First-principles data

DFT (r2SCAN) predicts that lithium scandate (LiScO<sub>2</sub>) [R-3m, No. 166] has a modulus of elasticity in shear of 71 GPa and a Young's modulus of elasticity of 177 GPa.
DFT (r2SCAN) predicts that the (2-1-13) facet of Mg<sub>3</sub>GeN<sub>3</sub> [R-3, No. 148] (remark: perhaps lowered by a distortion) has a specific surface energy of 1.1 J m⁻².
DFT (r2SCAN) predicts that zinc antimonate (ZnSb<sub>2</sub>O<sub>6</sub>) [P4<sub>2</sub>/mnm, No. 136] has a LTC in the direction of easiest heat flow at room temperature from the phonon Boltzmann equation at the r2SCAN level of 19.82 W/m·K and a bulk-normalised phonon thermal conductivity κ<sub>ph</sub>/κ<sub>ph</sub>,bulk at grain size d = 50 nm and T = 300 K (r2SCAN) of 44.7 %.
hybrid DFT (HSE06) predicts that Cu<sub>2</sub>HgGeTe<sub>2</sub>Se<sub>2</sub> [C2, No. 5] has a calculated E<sub>g</sub> (direct) of 0.44 eV, a theoretical density of 6.48 g/cm^3 and an energy relative to competing phases of 14 meV per atom.
DFT (r2SCAN) gives BaAl<sub>3</sub>Si [I4mm, No. 107] an intermediate-to-maximum principal plasma frequency ratio of 1, a solar absorptance α<sub>s</sub> (flat surface) of 42 %, a visible light transmittance of a film 10 nm thick of 16 %, a Q<sub>LSP</sub> (−ε′/ε″) at 800 nm of 0.00, a reflectivity at 800 nm of 53 % and a variation of reflectance R with polarisation at 800 nm of 8 points.
perturbation theory (r2SCAN) predicts that BaSrMgP<sub>2</sub> [Cmc2<sub>1</sub>, No. 36] has an ε<sub>∞</sub> (AMSET input) of 7.4.
DFT (r2SCAN) gives Sc<sub>3</sub>Te<sub>2</sub>S<sub>2</sub> [C2/m, No. 12] a square root of the Fermi-surface average of v_F² of 4.90 10⁵ m/s, an unscreened plasma frequency along a of 2.16 eV, an intraband plasma frequency for b-axis polarisation of 3.56 eV and a plasma frequency along the c axis of 2.38 eV.
DFT (PBEsol) predicts that Co3Sn2 [Pnma] (wavelength: 555, thickness: 200) has a plasma energy (minimum over polarisation directions) of 1.30 eV, an intermediate-to-maximum principal plasma frequency ratio of 0.81, a reflectivity at 555 nm of 45 %, a Q<sub>LSP</sub> (−ε′/ε″) at 555 nm of 0.00, a L* colour parameter of 72.4 and an a* value of 1.
DFT (r2SCAN) gives the (110) surface of HoPt [Cmcm] a specific surface energy of 1.4 J m⁻².
r2SCAN+rVV10 predicts that AgSbCl<sub>4</sub> [P2/c, No. 13] has a theoretical density of 3.82 g/cm^3, an energy relative to competing phases of 47 meV per atom and a cohesive energy of 2.76 eV per atom.
r2SCAN+U gives Ca2CoTaO6 [P21/m, #11] (nonmagnetic calculation) an average volume per atom of 11 Å3/atom.
DFT (r2SCAN) gives Ca<sub>4</sub>ZnO<sub>5</sub> [I4/m, No. 87] a bulk modulus K of 125 GPa.
hybrid DFT (HSE06) gives Sr<sub>3</sub>GeO<sub>5</sub> [I4cm, No. 108] a calculated bandgap of 4.4 eV.
DFT (r2SCAN) predicts that the (100) facet of MnFe<sub>6</sub>Si [Cmmm, No. 65] has a specific surface energy of 2.3 J m⁻².
GLLB-SC predicts that Hg<sub>3</sub>ZrS<sub>2</sub>Cl<sub>6</sub> [P2<sub>1</sub>/c, No. 14] has a calculated E<sub>g</sub>,dir − E<sub>g</sub> (GLLB-SC) of 0.02 eV.
DFT (r2SCAN) gives AgCuAl<sub>2</sub>Te<sub>4</sub> [I-4, No. 82] a theoretical density of 5.26 g/cm^3, an energy relative to competing phases of 7 meV per atom and a cohesive energy of 3.30 eV per atom.